{"formula": "LiBaN", "sg": "Pnma", "xc": "r²SCAN+rVV10", "elastic shear modulus [GPa]": 11, "modulus of elasticity in tension [GPa]": 30}
{"formula": "CoZn", "sg": "P4/mmm", "xc": "DFT-r2SCAN", "remark": "the magnetic order is undecided", "net spin moment [μ_B/atom]": 0.69}
{"formula": "RbNaAl2Te4", "sg": "C2/c", "xc": "r²SCAN+rVV10", "net spin moment [μ_B/atom]": 0.00}
{"formula": "BeHfN2", "sg": "P3m1", "case": "(01-13) surface", "xc": "DFT-r2SCAN", "remark": "may be polar", "surface formation energy [J m-2]": 1.79}
{"formula": "Ag₇AsSe₂S₄", "sg": "P2₁3", "xc": "DFT-r2SCAN", "net spin moment [μ_B/atom]": 0.00}
{"formula": "CH₂O₂F₂·HF", "sg": "P-1", "xc": "r²SCAN+rVV10", "elastic shear modulus [GPa]": 11, "modulus of elasticity in tension [GPa]": 27}
{"formula": "ScNb₄C₄N", "sg": "I4/mmm", "xc": "DFT-PBEsol", "elastic shear modulus [GPa]": 207, "modulus of elasticity in tension [GPa]": 503}
{"formula": "As₂SeS₂", "sg": "P2₁/c", "xc": "derived from AMSET without the carriers' screening of phonons (r²SCAN's bands fitted to HSE06's, with spin-orbit coupling), and from the phonons' Boltzmann equation (r²SCAN+rVV10)", "peak n-type ZT at 600 K with the lattice thermal conductivity scaled from 300 K": 0.44}